Simulation summary

La4Rh3 (I-43d, #220), structure optimized with r2SCAN | DFT (PBEsol) | product of bulk resistivity and electron mean free path, ρ₀λ, for constant mean free path 24.7 ×10⁻¹⁶ Ω m²
Zn in place of one Cu atom 4.1 Å below the Cu(111) surface | RPBE on rescaled rev-vdW-DF2 geometries (remark: the same calculation in rev-vdW-DF2 missed its lab check on pure metals) | Zn-for-Cu substitution energy vs. solid zinc and copper -0.21 eV
defect complex of an oxygen vacancy and an added nitrogen atom near the a-Al2O3/a-In3GaZn2O8 heterointerface, 6.7 Å from interface 2 on the amorphous In3GaZn2O8 side | HISS (remark: one site in one model; a metastable level in HSE06; the same calculation in HSE06 missed its lab check) | (0/-1) charge transition level above the a-In3GaZn2O8 VBM 1.74 eV
CuAu-ordered AlAs2Ga, point defect Zn(Al), ordered alloy, chemical potentials referenced to the elemental phases | r2SCAN with HSE06 band edges (remark: not checked against measurements) | defect formation energy E^f for a mid-gap Fermi level 0.70 eV | favored charge state for the Fermi level at the gap center -1 e
TiN(111) with a mixed O/OH termination (O:OH = 2:1) filling all sites of the next N layer, O atom (bonded to 3 Ti of the surface) of adsorbed atomic O, surface concentration Γ = 1.08 nm⁻² | r2SCAN ΔSCF on r2SCAN+rVV10 geometries (remark: not checked against measurements; an idealized termination; a bond of the surface opens) | O 1s binding energy shift relative to O bonded to 2 H in gas-phase H2O, with the work function of the adsorbate-free surface added -5.70 eV | initial-state O 1s binding energy shift (vs. O bound to 2 H in gaseous H2O, work function of the adsorbate-free surface added) -0.33 eV | O 1s binding-energy shift due to final-state effects, relative to oxygen bonded to 2 hydrogen atoms in gaseous H2O, after adding the work function of the surface without adsorbates -5.37 eV
hydroxylated (001) surface of monoclinic HfO2 with 7.6 bridging OH groups per nm², C atom (in C2H3O2; bonded to 3 H and C) of reacted acetic acid (split into C2H3O2 (on Hf) and H (on O)), surface concentration Γ = 0.95 nm⁻² | HSE06 ΔSCF on r2SCAN+rVV10 geometries (remark: its lab check passed, but had no case like this; other products may be lower) | C 1s XPS binding energy referred to the vacuum level of the surface before adsorption and calibrated to a single measured peak 290.23 eV
gaseous NHCl⁻, singlet, anion of: chlorohydridonitrogen | ωB97X-D3(BJ) | Hirshfeld atomic charge of N -0.63 e | Hirshfeld atomic charge of H 0.00 e | Hirshfeld atomic charge of Cl -0.37 e
cobalt (Co) (Fm-3m, #225), point defect F(i), ferromagnetic host, a further low-energy position, fluorine adjacent to 6 cobalt atoms, 1.78 Å from the closest cobalt site of the undistorted lattice | RPBE (remark: not checked against measurements) | relative energy (above RPBE's most stable site, which has F next to 4 Co; without zero-point energy) 0.05 eV
gas-phase reaction HfCpCl3 + Si(NH2)(OSiH3)3 → Hf(NHSi(OSiH3)3)Cl3 + CpH, second reactant: a molecular model of an amino group on oxide; surface modeled: silicon oxynitride | transition-state theory with Eckart tunneling on PW6B95-D3(BJ)//ωB97X-D3(BJ) (remark: not checked against measurements; another of the model's groups binds in the highest saddle, which may lie too low) | log10 of the high-pressure-limit rate constant (cm³ molecule⁻¹ s⁻¹) at 100 °C -29.3 | log10 of the high-pressure-limit rate constant (cm³ molecule⁻¹ s⁻¹) at 200 °C -27.1 | log10 of the high-pressure-limit rate constant (cm³ molecule⁻¹ s⁻¹) at 300 °C -25.6 | log10 of the high-pressure-limit rate constant (cm³ molecule⁻¹ s⁻¹) at 400 °C -24.5
extra Ru atom in fluorosilicate glass (SiOF) with 7% F, defect charge +1, ensemble average over cells | HSE06 on r2SCAN geometries (remark: not checked against measurements; the glass is a bond-switching model) | Em (10 Å, from lowest-energy site) 0.49 eV
gas-phase dissociative electron attachment e⁻ + InH(OEt) → In(OEt)⁻ + H | B2GP-PLYP-D3(BJ)//ωB97X-D3(BJ) (remark: not checked against measurements) | thermochemical reaction threshold ΔE(0 K) 0.61 eV
corundum (alumina), C(O)–N(O) pair, charge +3, atom: C with 1 N at 1.29 Å, 1 O at 1.47 Å and 2 Al at 2.18 to 2.22 Å, part of the defect | r2SCAN ΔSCF (remark: such values missed their lab check) | initial-state component of the C 1s XPS chemical shift, referenced to carbon substituting for aluminum in the +1 charge state -2.25 eV
initially bare a-InGaZnO4 after replacement of 0.9 O/nm² with F (2 F per O replaced), lateral cell area of 1.16 nm² | RPBE//r2SCAN+rVV10 (remark: one patch of a glass that a learned potential made) | change in the vacuum level from the unmodified surface, with potentials aligned deep in the slab -0.36 eV
neutral Ne atom interacting with a neutral Lu atom in vacuum, zero of energy at infinitely separated atoms, lowest electronic state obtained | scalar-relativistic PBE0 (remark: not checked against measurements) | E_int at R = 2 Å 1.257 eV | E_int at R = 2.2 Å 0.711 eV | E_int at R = 2.4 Å 0.421 eV | E_int at R = 2.6 Å 0.255 eV | E_int at R = 2.8 Å 0.155 eV | E_int at R = 3 Å 0.091 eV
Cl-covered Ge(001)-2×1, reaction H2(g) + Cl* → H* + HCl(g) (exchange with a surface group; the two bonds swap partners) at a surface Sn atom next to Ge, 2.56 nm² cell | transition-state theory on ωB97M-V//r2SCAN+rVV10 with a CCSD(T) cluster correction (remark: not checked against measurements) | log10 of the reaction rate per free site in s⁻¹ from the gas at 1 Torr and 300 °C -12.9 | log10 of the reaction rate per free site in s⁻¹ from the gas at 1 Torr and 400 °C -10.4 | log10 of the reaction rate per free site in s⁻¹ from the gas at 1 Torr and 500 °C -8.5
amorphous indium gallium zinc oxide with an atomic ratio of In:Ga:Zn = 2:1:1, O atom (neighbours Zn at 1.94 Å (which has 4 O), Zn at 1.97 Å (4 O), In at 2.19 Å (5 O), In at 2.32 Å (6 O); 2.53 Å from the defect) at an O vacancy holding two H (charge +1; as two H on metals; the missing O was bonded to 1 In, 1 Ga and 2 Zn; nearest metals In at 1.8 Å, Zn at 2.2 Å, Zn at 2.2 Å, Ga at 2.3 Å and Zn at 3.5 Å) | LAK on r2SCAN geometries (remark: a learned potential made the glass; the structure isn't a minimum in HSE06; this form is never the stable one in HSE06) | atomic s spin population ρs in the PAW sphere 0.004 electrons | p-orbital spin population in the atom's PAW sphere 0.135 electrons